| Compound | Symmetry | Case | Theory | Remark | Result |
|---|---|---|---|---|---|
| WTcTe₄ | No. 1 | - | r2SCAN+rVV10 | - | volume 26 Å³ per atom |
| La₂CoIn | No. 123 | - | r2SCAN with spin–orbit coupling | - | local orbital moment on La for spin quantisation along the c axis -0.016 Bohr magnetons; local orbital moment on In for spin quantisation along the c axis -0.003 Bohr magnetons; μ_orb of La (spins ∥ a) -0.011 Bohr magnetons |
| CuTaO₃ | No. 12 | - | r2SCAN shifted to the HSE06 gap | - | photon energy hν at the 10 per micron onset of direct absorption 3.50 eV |
| Fe3SnGe2 | P6/mmm | - | r2SCAN with spin–orbit coupling | - | local orbital moment on Fe for spin quantisation along the c axis 0.060 Bohr magnetons; μ_orb of Fe (spins ∥ a) 0.055 Bohr magnetons; μ_orb of Sn (spins ∥ a) 0.011 Bohr magnetons |
| Bi₂Pt₂O₇ | No. 227 | tin-for-bismuth substitution, chemical potentials set by the host's decomposition products | r2SCAN with HSE06 band edges | further charges may be stable | formation energy (EF = Eg/2) 0.85 eV |
| Sn₀.₃₃₃₃O₀.₆₆₆₇ glass | - | manganese-for-tin substitution, arithmetic mean over sites | HSE06 | this method missed its lab check; a learned potential made the glass | vertical defect level above Ev, charge state -1 to 0 0.71 eV; Ec − E_vert(-1→0) 1.62 eV; vertical defect level above Ev, charge state -2 to -1 1.79 eV; Ec − E_vert(-2→-1) 0.50 eV |
| YCuAuSi₂ | No. 119 | 197Au Mössbauer parameters | r2SCAN | - | Au quadrupole splitting -1.14 mm/s; EFG tensor eigenvalue Vzz for Au -10.8 ×10²¹ V/m²; Au quadrupolar asymmetry parameter ηQ 0.00 |
| La₂N₂Te | No. 15 | - | r2SCAN | - | effective mass of the hole polaron 0.96 mₑ |
| RbLiCuBr₄ | No. 2 | - | r2SCAN+rVV10 | - | net magnetic moment μ 0.0 μB/atom |
| CuSO₄·H₂O | No. 2 | for T = 300 K | r2SCAN | - | single-grain lattice thermal conductivity κl (a axis, 100 nm grain) 3.2 W m⁻¹ K⁻¹ |
| MgPdF₆ (01-12)/AlPO₄ (10-10) | - | - | r2SCAN+rVV10 | - | work of separation W_sep 0.57 J m⁻² |
| MgOs3B4 | Cmcm | holes | r2SCAN with spin–orbit coupling | The undoped crystal's own electrons and holes change the coefficient by 10 μV/K or more up to 10²¹ per cm³ at 300 K, up to 10²¹ at 600 K and up to 10²¹ at 900 K, and the second set's often at heavier doping and lower temperature too. Those values, of which some even have their sign reversed, hang on the overlap, and on giving electrons and holes the same relaxation time. r2SCAN can close a real gap. HSE06 gives these bands no gap | Seebeck coefficient α for a doping density of 1e+18/cm³ at 900 K 1 μV/K; Seebeck coefficient α for a doping density of 1e+19/cm³ at 900 K 1 μV/K; Seebeck coefficient α for a doping density of 1e+21/cm³ at 900 K -3 μV/K |
| cubic BAs | F-43m | Be on B's site next to C on As's site | r2SCAN | - | minimum computed energy of the pair at 3.97 Å relative to the pair at its shortest separation (total charge -2) 0.32 eV |
| MgZnSe2 | Pmn21 | interstitial Mg, in the growth that favours it most | r2SCAN+rVV10 with HSE06 band edges | further charges may be stable | defect formation energy at the valence band maximum (q = +1) 0.47 eV; defect formation energy at the valence band maximum (q = 0) 2.30 eV; defect formation energy at the valence band maximum (q = -1) 5.91 eV; defect formation energy at the valence band maximum (q = -2) 9.19 eV |
| Co4Ni7Rh | P-1 | - | r2SCAN with spin–orbit coupling | - | μ_orb of Rh (spins ∥ [0.79 1 −0.71]) 0.055 Bohr magnetons; μ_orb of Rh (spins ∥ [−0.71 1 0.86]) 0.054 Bohr magnetons |
| Ba₃Rh₂Au₂ | No. 12 | - | r2SCAN | - | energy above the convex hull 13 meV per atom |
| Ni₅Pt | No. 123 | - | r2SCAN with spin–orbit coupling | - | local orbital moment on Pt for spin quantisation along the c axis 0.067 Bohr magnetons; μ_orb of Pt (spins ∥ a) 0.098 Bohr magnetons |
| BaIn₂O₄ | No. 14 | - | r2SCAN with spin–orbit coupling | - | intrinsic carrier concentration at 900 K 9.4e+14 cm^-3 |
| BiSbTe₃ | No. 10 | positive charge carriers (holes) | r2SCAN with spin–orbit coupling | The undoped crystal's own electrons and holes change the coefficient by 10 μV/K or more up to 10¹⁹ per cm³ at 300 K, up to 10²⁰ at 600 K and up to 10²⁰ at 900 K, and the second set's often at heavier doping and lower temperature too. Those values hang on the gap, and on giving electrons and holes the same relaxation time. r2SCAN usually makes a gap too narrow. HSE06 gives these bands a gap of 0.12 eV | Seebeck coefficient α for a doping density of 1e+21/cm³ at 900 K 99 μV/K |
| CaLaCo₄Si₂ | No. 187 | - | r2SCAN with spin–orbit coupling | - | local orbital moment on La for spin quantisation along the c axis 0.006 Bohr magnetons; local orbital moment on Si for spin quantisation along the c axis 0.002 Bohr magnetons; μ_orb of La (spins ∥ a) -0.012 Bohr magnetons; μ_orb of Si (spins ∥ a) 0.000 Bohr magnetons |
| RhCu2Au | P4/mmm | - | r2SCAN | - | EFG tensor eigenvalue Vzz for Au -13.2 ×10²¹ V/m²; Au quadrupolar asymmetry parameter ηQ 0.00; magnitude of CQ(Au) 174 MHz; highest zero-field quadrupole resonance frequency of the Au nuclei 87.1 MHz |
| MnIrAsO₆ | No. 163 | 193Ir Mössbauer parameters | r2SCAN | - | Ir quadrupole splitting 0.29 mm/s; EFG tensor eigenvalue Vzz for Ir 1.86 ×10²¹ V/m²; Ir quadrupolar asymmetry parameter ηQ 0.00 |
| Si₀.₃₆₃₆N₀.₁₈₁₈O₀.₄₅₄₅ glass | - | chlorine-for-nitrogen substitution, arithmetic mean over sites | HSE06 | this method missed its lab check in oxides; a learned potential made the glass; HSE06 spreads holes too much in silica; only 3 of 6 sites gave a value | vertical defect level above Ev, charge state +2 to +1 4.30 eV; Ec − E_vert(+2→+1) 1.16 eV |
| Mg5CdO6 | C2/m | Co on Mg's site, site 2a at 0 0 0 | r2SCAN with HSE06 band edges | - | trap depth Ec − Et (0/-1) 0.28 eV |